Computed values

When a P atom (in C4H12N2P; bonded to 2 N, and to O of the surface) of the adsorbed product of the step O-H* + P(NMe2)3 → O-P(NMe2)2* + HNMe2 on hydroxylated α-cristobalite SiO2(101) (single silanols, 4.9 OH/nm²) (coverage 0.61 per nm²) is calculated with r2SCAN ΔSCF on r2SCAN+rVV10 geometries (remark: its lab check passed, but had no case like this; the product may have lower forms), the core-level P 2p3/2 binding energy (from the vacuum level of the adsorbate-free surface, calibrated to one measured line) is 137.80 eV.